DFT results

Task: estimate the PBEsol ΔSCF on r²SCAN geometries result for a W atom (bonded to 2 O at 2.07 to 2.20 Å and 6 W at 2.52 to 3.19 Å; 2.1 Å from the defect's centre; in the electrode's outer plane that the polarization points away from) at an O vacancy (1.4 Å outside the electrode's outer plane that the polarization points away from) in a stack of orthorhombic-phase Hf0.5Zr0.5O2 layer contacted on both sides by W(001), with oxygen added at 6.0 atoms nm⁻² (remark: atoms' shifts narrowly missed their lab check; one small model of the interface; the stack has a lower, rebuilt form; atoms move off their sites; the defect has rebonded away from its first site).
Answer: W 4f7/2 core-electron binding energy (CEBE) from the Fermi level, with one-line calibration to experiment 31.39 eV, W 4f core-electron binding energy (CEBE) minus its mean inside the electrode without the defect 0.34 eV, initial-state part of ΔE_B(W 4f) w.r.t. the mean E_B of interior electrode sites with the defect absent 0.51 eV and total minus initial-state W 4f core-level shift, both measured from the mean line inside the electrode in the defect-free model -0.17 eV

Q: What does RPBE ΔSCF on r²SCAN+rVV10 geometries give for a surface W atom (bonded to 10 W, and to F of the adsorbate; level with the adsorbate-free surface's top heavy atom; one of 5 alike) beside reacted SF4 (split into S (on W) and 4 × F (on W)) on bare W(110) surface (adsorbate coverage of 0.88 per nm²) (remark: its lab check passed, but had no case like this; other products may be lower)?
A: The E_B(W 4f7/2) (E_F = 0, calibrated to one experimental line) is 31.35 eV and the W 4f7/2 chemical shift referenced to the substrate's own W 4f7/2 line is -0.04 eV.

Q: What does RPBE ΔSCF on r²SCAN+rVV10 geometries give for a W atom (bonded to 4 N) of intact adsorbed W(NtBu)2(NMe2)2 on bare Cu(111) surface (adsorbate coverage of 0.67 per nm²) (remark: its lab check passed, but had no case like this; its calibration, in a metal, may not carry over; less sure for a transition metal in a compound)?
A: The E_B(W 4f7/2) (E_F = 0, calibrated to one experimental line) is 33.03 eV.

Q: What does PBEsol ΔSCF on r²SCAN+rVV10 geometries give for a W atom (bonded to O and 4 Cl, and to O of the surface) of intact adsorbed WOCl4 on Ir(111)-(2×2)-O (θ = 1/4, fcc sites) (adsorbate coverage of 0.98 per nm²) (remark: its lab check passed, but had no case like this; partly dissociated, with a bond stretched by over 18%; its calibration, in a metal, may not carry over; at best metastable, as a reacted form is lower; a bond of the surface opens; less sure for a transition metal in a compound)?
A: The E_B(W 4f7/2) (E_F = 0, calibrated to one experimental line) is 33.28 eV.